Computed values

DFT-PBEsol run on PdPt2Co (P4/mmm) finished: elastic stiffness coefficient c12 = 131.7 GPa, elastic stiffness coefficient c13 = 191.6 GPa, elastic stiffness coefficient c33 = 335.6 GPa, elastic stiffness coefficient c44 = 116.6 GPa, largest on-site spin moment = 1.957 μB, orbital moment of the most magnetic element = 0.052 μB